Calculated properties

Calculations on double perovskite Cs2AgGaBr6 in Fm-3m with PBE (remark: doubtful: the cell is unstable against strain in DFT) yield an elastic constant C11 of 3.28 GPa, an elastic constant C12 of 32.81 GPa and an elastic constant C44 of 10.02 GPa.
Calculations on cubic ZnMoCs2F6 in Fm-3m, no. 225 with MACE-MPA-0 (machine-learned potential) yield an elastic constant C11 of 29.46 GPa, an elastic constant C12 of 11.03 GPa and an elastic constant C44 of -0.89 GPa.
Calculations on hexagonal Mg4As2Se in P-6m2, no. 187 with PBEsol (remark: doubtful: the cell is unstable against strain in DFT) yield an elastic constant C11 of 65.50 GPa, an elastic constant C12 of 43.27 GPa, an elastic constant C13 of 18.71 GPa, an elastic constant C33 of 86.73 GPa and an elastic constant C44 of -12.50 GPa.
With PET-OMAD-S (machine-learned potential), we obtain for Nb2CSi in R-3m an elastic constant C11 of 241.0 GPa, an elastic constant C12 of 127.6 GPa, an elastic constant C13 of 156.7 GPa, an elastic constant C33 of 281.3 GPa and an elastic constant C44 of -8.37 GPa.
Calculations on tetragonal TiSiO4 in I-4, no. 82 with MACE-MPA-0 (machine-learned potential) yield an elastic constant C11 of 46.65 GPa, an elastic constant C12 of -20.12 GPa, an elastic constant C13 of 9.13 GPa, an elastic constant C33 of 48.22 GPa and an elastic constant C44 of -0.04 GPa.
With PET-OMat-S (machine-learned potential), we obtain for In2AgCu in P-6m2 an elastic constant C11 of 77.34 GPa, an elastic constant C12 of 87.81 GPa, an elastic constant C13 of 24.70 GPa, an elastic constant C33 of 154.9 GPa and an elastic constant C44 of 16.96 GPa.
With SevenNet-0 (machine-learned potential), we obtain for cubic CoRhNi2 in Fm-3m, no. 225 an elastic constant C11 of 181.3 GPa, an elastic constant C12 of 217.3 GPa and an elastic constant C44 of 124.2 GPa.
With MACE-MPA-0 (machine-learned potential), we obtain for cubic TiPd in Pm-3m, no. 221 (with the lattice vectors of CoTi) an elastic constant C11 of 216.8 GPa, an elastic constant C12 of 361.2 GPa and an elastic constant C44 of 112.1 GPa.
Calculations on LiKTa2O6 in R3 with SevenNet-0+D3(BJ) (machine-learned potential) yield an elastic constant C11 of 173.5 GPa, an elastic constant C12 of 26.10 GPa, an elastic constant C13 of 54.10 GPa, an elastic constant C33 of 221.9 GPa and an elastic constant C44 of 4.76 GPa.
With MACE-MPA-0 (machine-learned potential), we obtain for trigonal ZnCd2SnO4 in P3m1, no. 156 an elastic constant C11 of 83.98 GPa, an elastic constant C12 of 89.19 GPa, an elastic constant C13 of 75.22 GPa, an elastic constant C33 of 120.2 GPa and an elastic constant C44 of -164.8 GPa.
With SevenNet-l3i5 (machine-learned potential), we obtain for trigonal LiBS2 in P3m1, no. 156 an elastic constant C11 of 64.83 GPa, an elastic constant C12 of 91.32 GPa, an elastic constant C13 of 20.88 GPa, an elastic constant C33 of 138.2 GPa and an elastic constant C44 of 15.70 GPa.
Calculations on rhombohedral AlScO3 in R-3c, no. 167 with r²SCAN (remark: doubtful: the cell is unstable against strain in DFT) yield an elastic constant C11 of 211.2 GPa, an elastic constant C12 of 419.2 GPa, an elastic constant C13 of 92.88 GPa, an elastic constant C33 of 339.9 GPa and an elastic constant C44 of 112.0 GPa.
With PBEsol, we obtain for hexagonal ZrKPBr2 in P-6m2, no. 187 an elastic constant C11 of 56.05 GPa, an elastic constant C12 of 55.64 GPa, an elastic constant C13 of 15.79 GPa, an elastic constant C33 of 66.85 GPa and an elastic constant C44 of 16.51 GPa.
With PET-OMAD-S (machine-learned potential), we obtain for trigonal ZrSi2C2Sn in P3m1, no. 156 an elastic constant C11 of 168.0 GPa, an elastic constant C12 of 109.9 GPa, an elastic constant C13 of 67.38 GPa, an elastic constant C33 of 326.6 GPa and an elastic constant C44 of -296.3 GPa.
Calculations on cubic InAg in Pm-3m, no. 221 with PET-OMAD-S (machine-learned potential) yield an elastic constant C11 of 54.35 GPa, an elastic constant C12 of 69.34 GPa and an elastic constant C44 of 0.38 GPa.
With SevenNet-l3i5 (machine-learned potential), we obtain for cubic ReNiSr2O6 in Fm-3m, no. 225 an elastic constant C11 of 132.8 GPa, an elastic constant C12 of 145.9 GPa and an elastic constant C44 of 49.22 GPa.
Calculations on tetragonal CuRe in P4/mmm, no. 123 (with the lattice vectors of TaCu) with PET-OMAD-S (machine-learned potential) yield an elastic constant C11 of 171.0 GPa, an elastic constant C12 of 174.8 GPa, an elastic constant C13 of 178.5 GPa, an elastic constant C33 of 169.1 GPa and an elastic constant C44 of 119.2 GPa.
Calculations on LaScO3 in P3m1 with MACE-MPA-0 (machine-learned potential) (remark: doubtful: the cell is unstable against strain in DFT) yield an elastic constant C11 of 152.1 GPa, an elastic constant C12 of 132.8 GPa, an elastic constant C13 of 62.09 GPa, an elastic constant C33 of 117.6 GPa and an elastic constant C44 of 45.22 GPa.
Calculations on trigonal AgRbCl2 in P-3m1, no. 164 with SevenNet-l3i5 (machine-learned potential) yield an elastic constant C11 of 34.05 GPa, an elastic constant C12 of 22.34 GPa, an elastic constant C13 of 19.85 GPa, an elastic constant C33 of 47.54 GPa and an elastic constant C44 of -1.62 GPa.
With PET-OMat-S (machine-learned potential), we obtain for rhombohedral NiCoW4 in R-3m, no. 166 an elastic constant C11 of 297.8 GPa, an elastic constant C12 of 246.9 GPa, an elastic constant C13 of 189.9 GPa, an elastic constant C33 of 261.1 GPa and an elastic constant C44 of 5.62 GPa.
Calculations on LiMg in P4/mmm with PBEsol (remark: doubtful: the k-mesh, or the interpolation on it, may be too coarse) yield an elastic constant C11 of 39.42 GPa, an elastic constant C12 of 18.92 GPa, an elastic constant C13 of 22.08 GPa and an elastic constant C33 of 31.35 GPa.
With PET-OMat-S (machine-learned potential), we obtain for K3Na3Bi2 in P-6m2 an elastic constant C11 of 17.52 GPa, an elastic constant C12 of 17.34 GPa, an elastic constant C13 of 4.35 GPa, an elastic constant C33 of 25.87 GPa and an elastic constant C44 of 3.72 GPa.
Calculations on trigonal Ni3IrSi2 in P-3m1, no. 164 with SevenNet-0 (machine-learned potential) yield an elastic constant C11 of 286.1 GPa, an elastic constant C12 of 262.3 GPa, an elastic constant C13 of 164.5 GPa, an elastic constant C33 of 306.8 GPa and an elastic constant C44 of 39.84 GPa.
Calculations on CoTl3 in P42/mnm with SevenNet-l3i5 (machine-learned potential) yield an elastic constant C11 of 31.49 GPa, an elastic constant C12 of 46.06 GPa, an elastic constant C13 of 31.28 GPa, an elastic constant C33 of 45.28 GPa and an elastic constant C44 of 5.50 GPa.